Computed values

Q: What does RPBE give for BaSrZr2O6 (Amm2)?
A: The V/N is 15.2 A^3/atom.

Q: What does revTPSS give for NiAg2Al3 (P4/mmm) (-1.5% biaxial strain in the (001) plane)?
A: The calculated bandgap energy is 0.00 eV.

Task: estimate the PBEsol result for HfTi4N5 (I4/m).
Answer: density of states within about 0.2 eV of the Fermi energy 0.432 states/eV per atom

Q: What does PBE give for Hg4ZnS5 (I-4m2)?
A: The density ρ is 6.692 g/cm3, the avg. NN distance rNN is 2.533 Å, the lattice parameter along the a axis is 4.143 Å, the unit-cell edge length c is 29.73 Å and the mean distance d_avg of the 4 nearest atoms from the S site is 2.552 Å.

Task: estimate the MACE-MPA-0 (machine-learned potential) result for FeCoNi (Imm2) (uniaxially strained by -1% along [100]).
Answer: total energy per atom referenced to zero strain 0.711 meV atom⁻¹ and tension-positive uniaxial stress -2.080 GPa

Task: estimate the MACE-MPA-0 (machine-learned potential) result for MoCoAl2 (P4/mmm).
Answer: bulk modulus B 172 GPa

Q: What does MS2 give for Pt4GeSi3 (Pm)?
A: The density of states within about 0.2 eV of the Fermi energy is 0.226 states/eV per atom.

Q: What does PET-OMat-S (machine-learned potential) give for HfZr3S8 (Cmmm) (remark: doubtful: it relaxed to a cell whose proportions differ from the given one's by over 8%)?
A: The V/N is 20.4 A^3/atom.